First-principles data

HSE06 predicts that Sc₄Hf₂TlIn (space group #123) (1/1 superlattice) has a calculated energy gap of 0.00 eV.